Simulation summary

At the r2SCAN+rVV10//rev-vdW-DF2 level, the reaction Rh(EtCp)(cod)* → Rh(cyclo[CCH2CH2CHCHCH2CH2CH])(EtCp)* + H* on Rh(211) (cod: 1,5-cyclooctadiene) (remark: the same calculation in rev-vdW-DF2 missed its lab check; an adsorbate's ring lies on the surface, and has nearly left its metal; the slab's lower magnetic state isn't used) shows an activation barrier relative to the adsorbed reactant of 0.46 eV. At the RPBE//rev-vdW-DF2 level, the elementary step CH3OH* → CH3O* + H* on (CH3)3CN-covered Mo(321) with 3.0 preadsorbed (CH3)3CN per nm² (slab area 1.67 × 10⁻¹⁴ cm² per cell) (remark: the layer has a lower arrangement that the search missed; the search may have missed a lower arrangement of the layer) shows an activation barrier relative to the adsorbed reactant of 0.43 eV and an activation energy of the reverse reaction from the separately adsorbed products of 2.01 eV. At the r2SCAN+rVV10//rev-vdW-DF2 level, 1,3-CHD* → cyclo[CH2CHCHCHCHCH]* + H* on the Ir(100) surface (chd: 1,3-cyclohexadiene) (remark: the same calculation in rev-vdW-DF2 missed its lab check) shows an activation barrier relative to the adsorbed reactant of 0.04 eV and a transition-state level on the energy profile, with the gas-phase reactant as zero of -3.36 eV. According to RPBE//rev-vdW-DF2, the reaction Ru(hfac)2(CO)2* → Ru(hfac)2(CO)* + CO* on Ru(0001) precovered with 15.7 Zn per nm² (1.59 nm² cell, hfac: hexafluoroacetylacetonate) (remark: the reactant is unbound in this method, so this means little) has an activation barrier relative to the adsorbed reactant of 2.85 eV. At the optB88-vdW//rev-vdW-DF2 level, the reaction Al(CH3CH(CH2)CH3)3* → Al(CH3CH(CH2)CH3)2* + CH3CH(CH2)CH3* on Al-terminated RuAl(100) precovered with 1.2 chd per nm² (1.61 nm² cell, chd: 1,3-cyclohexadiene) (remark: the same calculation in rev-vdW-DF2 missed its lab check on clean surfaces' barriers; the path may rise further; only an estimate, as no saddle converged) shows an activation barrier relative to the adsorbed reactant of 0.09 eV.